First-principles data

When gaseous ScH(NEtMe)2 (name: bis(ethylmethylamido)hydridoscandium) is calculated with ωB97M-V//ωB97X-D3(BJ), the Sc 3d AO contribution to the excess-electron MO (optimized anion) is 42 %, the Sc 4s AO contribution to the excess-electron MO (optimized anion) is 29 %, the share of the attached electron's orbital in the relaxed anion not accounted for by the isolated atoms' occupied shells is 25 % and the rms radius of the anion orbital holding the extra electron after geometry relaxation is 2.3 Å.